LuInP2O8 in I-4m2 by GGA-PBEsol => static permittivity 9.3
YAgS2 in P2/m by PET-OMat-S+D3(BJ) (machine-learned potential) => shear modulus (Hill average) 17.85 GPa, Young's modulus (Hill average) 48.63 GPa, Poisson's ratio (Hill average) 0.362, longitudinal speed of sound in a polycrystal 4.104 km/s, transverse speed of sound in a polycrystal 1.907 km/s, elastic Debye temperature 228.0 K
Mg4Cu3AgSb4 in P-43m by GGA-PBEsol => calculated band gap 0.00 eV
SrB2SiS6 in P1 by r2SCAN+D4 (remark: doubtful) => mean electron mass 0.50 electron masses
Pb2ZnSSe2 in Imm2 by r2SCAN+SOC => mean electron mass 0.34 electron masses
hafnium tungsten silicide HfWSi in Pnma by PET-OMAD-S (machine-learned potential) => energy of formation -0.66 eV per atom
NiTeSe in Pmn2_1, on the lattice of PdTeSe by GGA-PBEsol => electron-phonon coupling constant λ 0.514, electrons' mean free path at 300 K 4.008 nm
Th4N4Br3Cl in I4mm by LAK => mean electron mass 0.77 electron masses